Computed values

Compound & System & Theory & Remark & Electron affinity [eV] \\
\hline
BiSbSTe2 & nanosheet, 180°-twisted bilayer, Te-on-Te stacking & HSE & doubtful & 4.2 \\
InSe & nanosheet, two monolayers in the same orientation, selenium above selenium & r²SCAN & - & 4.4 \\
BiSbSe2Te & nanosheet, two monolayers stacked with a 180° twist, selenium above tellurium & DFT-LDA & - & 5.0 \\
ZrS2 & nanosheet & PBE+D3(BJ) & - & 5.3 \\